DFT results

LiBi in P4/mmm by HSE06 (remark: not checked against measurements) → Fermi surface area summed over both spins 29.9 Å⁻², mean Fermi velocity 16.5 ×10⁵ m/s, density of states at the Fermi level 0.287 states/(eV atom)
low quartz (silicon(IV) oxide), phosphorus-for-oxygen substitution, spin state with total moment 1 μB for defect charge +4 and 0 μB for defect charge +3, metastable form of the defect at charge +4 by HSE06 (remark: it has rearranged away from the named sites; one charge is never the lowest (negative U); an unsure charge correction; one vibration describes it poorly; such values missed their lab check) → Huang Rhys factor (charge +4, from the geometry of charge +3) 44, effective phonon energy (charge +4, along the +4/+3 configuration coordinate) 44 meV, Huang Rhys factor (charge +3, from the geometry of charge +4) 78, effective phonon energy (charge +3, along the +4/+3 configuration coordinate) 33 meV, emission width at 0 K (electron capture at charge +4) 0.48 eV
adsorbed SiClF on the Ru/Si-terminated (110) surface of CsCl-type RuSi by optB88-vdW//rev-vdW-DF2 (remark: the same calculation in rev-vdW-DF2 missed its lab check) → formation energy (against HF(g), SiH4(g), HCl(g) and H2(g)) -3.08 eV
amorphous Si3N4 film surface with NH2 and NH site densities of 4.3 and 4.3 nm⁻², respectively, tetrakis(tert-butoxo)hafnium adsorbed on a full inhibitor layer of butanal (bound by butanal → C4H8O*; 0.9 per nm²), in-plane cell area 1.16 nm² by transition-state theory on optB88-vdW//r²SCAN+rVV10 (remark: not checked against measurements; crowded by its periodic images; one patch of a glass that a learned potential made; the slab has a lower form; with estimated vibrations) → Arrhenius activation energy of molecular desorption (250 °C) 1.75 eV, log10 of the rate constant of molecular desorption in s⁻¹ (150 °C) 0.0, log10 of the rate constant of molecular desorption in s⁻¹ (250 °C) 4.0, log10 of the rate constant of molecular desorption in s⁻¹ (350 °C) 6.7
polar Pca2₁ phase of HfO2 with 18.8 cat.% Ce, fully relaxed Hf26Ce6O64 supercell, one special quasi-random structure by r2SCAN (remark: not checked against measurements) → mean optical permittivity 5.14
amorphous indium gallium zinc oxide with an atomic ratio of In:Ga:Zn = 1:3:6, O atom (bonded to 1 In and 2 Zn; to 1 In and 3 Zn without the defect; 3.80 Å from the defect) at interstitial H (charge +1; as a hydroxyl; nearest metals Zn at 2.5 Å, In at 2.5 Å, Zn at 2.8 Å, In at 2.8 Å and Zn at 2.8 Å) by HSE06 on r²SCAN geometries (remark: such values missed their lab check; a learned potential made the glass) → quadrupole coupling C_Q of ¹⁷O 4.82 MHz
4-layer stack of GaS in AbbA BccB AbbA BccB stacking, registry given bottom first, anions in caps by r²SCAN+rVV10 (remark: not checked against measurements) → share of the conduction band minimum on layer 1 from the bottom 6 %, share of the conduction band minimum on layer 2 from the bottom 46 %, share of the conduction band minimum on layer 3 from the bottom 40 %, share of the conduction band minimum on layer 4 from the bottom 8 %
Mg substituting for Co at the Σ11 (113)[1-10] symmetric tilt grain boundary in fluorite CoSi2, one solute atom per 0.94 nm² by PBEsol (remark: not checked against measurements; the fracture surfaces are metastable) → Rice-Wang change in the work of separation per solute atom (negative if embrittling) (solute at its most stable site on either fracture surface) -1.51 eV
Si_Sc substitutional defect at the coincidence-site interface of Al3Sc(111) and N-terminated WC-structured TaN(0001), most compressed Sc site substituted (one solute per 0.87 nm²), 1:4 commensurate cells, misorientation 0°, TaN strains -1.6% and -1.6% by r2SCAN (remark: not checked against measurements; an idealized interface, with no sites tried inside the TaN) → segregation energy from a substitutional site in bulk Al3Sc (negative if bound) 0.02 eV
clean W(110) surface, reaction [CH3S]* + Hf(NMe2)4 → NMe2* + [CH3S]Hf(NMe2)3 (Hf(NMe2)4 = tetrakis(dimethylamido)hafnium) at a full inhibitor layer of methanethiol (bound by MeSH → CH3S* + ½ H2; 8.1 per nm²), less one molecule per cell,, in-plane cell area 1.48 nm² by r²SCAN+rVV10 (remark: not checked against measurements; an inhibitor lifts off the surface, over an unknown barrier; from a constrained structure, not a true saddle; the reference layer relaxed to a lower form) → transition-state energy (relative to the separated reactants) 2.63 eV, activation barrier (from the adsorbed state) 3.45 eV
isolated neutral He–Cs diatomic system, zero of energy at infinitely separated atoms, lowest electronic state obtained by scalar-relativistic PBE0 (remark: not checked against measurements) → interaction energy (1.4 Å apart) 9.390 eV, interaction energy (1.5 Å apart) 6.884 eV, interaction energy (1.6 Å apart) 5.021 eV, interaction energy (1.8 Å apart) 2.631 eV, interaction energy (2 Å apart) 1.365 eV, interaction energy (2.2 Å apart) 0.715 eV
O-transfer channel of the gas-phase VOCl3 + CO reaction leading to VCl3 + CO2 by PBE0-D3(BJ)//ωB97X-D3(BJ) (remark: the same calculation in ωB97M-V missed its lab check on transition metals' reaction enthalpies) → reaction enthalpy at 298 K -64.0 kJ/mol
gas-phase dissociative electron attachment e⁻ + BMe2(OSiH3) → BMe2 + SiH3O⁻ by ωB97M-V//ωB97X-D3(BJ) (remark: not checked against measurements) → thermochemical threshold energy at 0 K 3.28 eV
regular Ga-O bond near the interface of amorphous SiO2 on β-Ga2O3(-201), 0.0 Å into the β-Ga2O3 from interface 1, total charge 0, reaction: Ga-O + H2 → Ga-H + H-O by r2SCAN (remark: one path at one site in one model; the bonds that change differ from those named; not checked against measurements) → energy of the initial state relative to the neutral site alone and H2 in the gas 0.66 eV, energy of the transition state relative to the neutral site alone and H2 in the gas 0.71 eV, energy of the final state relative to the neutral site alone and H2 in the gas -0.28 eV
amorphous indium gallium zinc oxide with an atomic ratio of In:Ga:Zn = 1:4:1, Ga atom (bonded to 4 O at 1.82 to 1.94 Å), non-defective cell, melt-quench realization 2 by LAK on r²SCAN geometries (remark: such values missed their lab check; a learned potential made the glass) → quadrupole coupling C_Q of ⁷¹Ga 24.1 MHz
slab model of the orthorhombic Pca21 ZrO2 (101) surface (free-standing, 8 cation layers), polarization along c, H2O adsorbed on both sides, 1 per side per 37 Å² surface cell by r²SCAN+rVV10 (remark: not checked against measurements; it may have no barrier to the lower form; only metastable) → mean bond length of OH bound to 3 cations (at the polarization's positive face) 2.31 Å, mean Bader charge of OH bound to 3 cations (at the polarization's positive face) -0.72 e
wurtzite AlN with Li on 4.17% of the cation sites and Si on 8.33% of the cation sites, stress-free, one quasi-random Al42Si4Li2N48 cell by r²SCAN+rVV10 → volume per cation site 20.55 Å³, c/a ratio 1.601, mean internal parameter u 0.3815
bare a-InGaZnO4 surface, O atom (bonded to Ru) of intact adsorbed RuO4, θ = 0.86 nm⁻² by r²SCAN+rVV10 (remark: one small patch, and a learned potential made the glass) → bond length O-Ru 1.67 Å, height above the adsorbate-free surface's top heavy atom 2.1 Å
reaction Al(CH3CH(CH2)CH3)(CH2CHCH2)* → Al(CH2CHCH2)* + CH3CH(CH2)CH3* on Al/Ir-terminated IrAl(110) by harmonic transition-state theory on RPBE//rev-vdW-DF2 → log10 of the forward rate constant in s⁻¹ (200 °C) 0.5, log10 of the forward rate constant in s⁻¹ (300 °C) 2.6, log10 of the forward rate constant in s⁻¹ (400 °C) 4.0, log10 of the backward rate constant in s⁻¹ (300 °C, per site at unit coverages) 7.3
reaction Ru(C6H6)(chd)* → Ru(chd)* + C6H6* on Ru(0001) precovered with 5.0 O per nm², 1.59 nm² cell, chd: 1,3-cyclohexadiene by RPBE//rev-vdW-DF2 (remark: any barrier to entering the layer is left out; DFT didn't follow the whole path; the saddle is mainly another motion than the bond's breaking) → energy of the transition state relative to the gas-phase reactant 2.15 eV
fluorinated (111)-oriented slab of bixbyite Y2O3 with 3.1 × 10¹⁴ fluorine atoms per cm², reaction Y* + F* + Hhfac(g) → Y(hfac)* + HF(g) at a top Y atom (originally bonded to 3 O and 3 F), 1.94 nm² slab cell by rev-vdW-DF2//r²SCAN+rVV10 (remark: not checked against measurements; a state may be metastable) → reaction energy of the ligand's uptake 0.30 eV
diamond cubic elemental silicon, interstitial niobium, charge +1, spin 1, about C3v symmetry, nucleus: Si with 4 Si at 2.33 to 2.36 Å, 4.82 Å from the atom with the most spin, mean of 3 alike by PBEsol on HSE06 geometries (remark: sensitive to the k-mesh; the isotropic part lacks core polarization) → isotropic ²⁹Si hyperfine coupling a -8.86 MHz, axial ²⁹Si hyperfine coupling b (A∥ = a + 2b) -1.46 MHz
amorphous InZnO_x (In/Zn = 1/3), O atom (neighbours Zn at 2.08 Å (which has 5 O), Zn at 2.09 Å (5 O), In at 2.10 Å (5 O), In at 2.12 Å (5 O)), non-defective cell, melt-quench realization 2 by LAK ΔSCF on r²SCAN geometries (remark: not checked against measurements; a learned potential made the glass) → core-level O 1s binding-energy shift (relative to its element's mean in the defect-free film) -0.40 eV
amorphous In-Zn oxide (In:Zn = 1:1), In atom (bonded to 5 O; 3.75 Å from the defect) at interstitial H (charge +1; as a hydroxyl; nearest metals Zn at 2.3 Å, Zn at 2.5 Å, In at 2.7 Å, Zn at 2.7 Å and In at 2.9 Å) by HSE06 on r²SCAN geometries (remark: such values missed their lab check, which had only other elements; a learned potential made the glass; includes a lasting rearrangement of the glass) → quadrupole coupling C_Q of ¹¹⁵In 264 MHz
hydroxylated α-Al2O3(0001), with 5.1 terminal OH and 5.1 bridging OH per nm², reaction O-H* + Hf(NEtMe)4 → O-Hf(NEtMe)3* + HNEtMe (first ligand exchange), in-plane supercell area 1.37 nm² by r²SCAN+rVV10 (remark: this method missed its lab check on barriers; no saddle was found; the barrier from the intact adsorbed state is unknown) → activation barrier (from the start of the path) 0.00 eV, overall barrier (largest rise from any state to a later one, desorption included) 0.51 eV
the gas-phase abstraction GeCl4 + H → GeCl3 + HCl by r²SCAN-D4//ωB97X-D3(BJ) (remark: the same calculation in ωB97M-V missed its lab check on activation energies) → activation enthalpy at 298 K (from separated reactants, doublet path) 9.0 kJ/mol
wurtzite aluminium nitride in P6_3mc, sodium-for-aluminum substitution by DD-RSH-CAM → transition level above valence band (-1/-2) 2.53 eV, transition level below conduction band (-1/-2) 3.87 eV
hafnium(IV) silicate in I4_1/amd, gallium-for-hafnium substitution by G0W0@r²SCAN + r²SCAN relaxation energies (remark: a charge may not be stable; the host's gap may be too narrow; not converged with the cell's size; not checked against measurements) → transition level above valence band (-2/-3) 6.70 eV
an extra Al atom in amorphous In2O3, charge +3, mean over cells by r2SCAN (remark: a learned potential made the glass) → Bader charge of Al (at the transition state of migration) 2.54 e, net spin moment (at the transition state of migration) 0 μB, distance from Al to its nearest atom (at the transition state of migration) 1.73 Å, strain energy of the glass (at the transition state of migration) 6.21 eV
reaction of adsorbed cyclo[CH(O)CHCHCHCHCH] with adsorbed O to adsorbed cyclo[CCH(O)CHCHCHCH] and OH on Mo(111) by r²SCAN+rVV10//rev-vdW-DF2 (remark: not checked against measurements) → reaction energy (each species adsorbed separately) 0.34 eV
Rh in Fm-3m, Ar trapped at a vacancy by PBEsol on rescaled r²SCAN geometries (remark: not checked against measurements; the small cell strains the interstitial, raising its energy) → log10 of the vacancies per host atom needed to trap half of the Ar (100 °C) -100.5, log10 of the vacancies per host atom needed to trap half of the Ar (400 °C) -56.0, log10 of the vacancies per host atom needed to trap half of the Ar (800 °C) -35.4
isolated neutral H–La diatomic system, screened-to-unscreened ratio of the internuclear potential, for the lowest state found by scalar-relativistic r²SCAN (remark: not checked against measurements) → screening function (0.05 Å apart) 0.643, screening function (0.07 Å apart) 0.561, screening function (0.1 Å apart) 0.465, screening function (0.125 Å apart) 0.404, screening function (0.15 Å apart) 0.356, screening function (0.2 Å apart) 0.284